{"compound": "Ni2In-type MnCoSi", "space_group": "P63/mmc", "method": "r2SCAN meta-GGA", "formation enthalpy [eV atom⁻¹]": -0.37}
{"compound": "CsMnCl4", "space_group": "P4/mbm", "method": "r2SCAN+U+rVV10 fit to orders", "width of the magnon spectrum from mapping the energies of magnetic orders onto a spin model [meV]": 146, "Curie-Weiss temperature from energy mapping [K]": 566}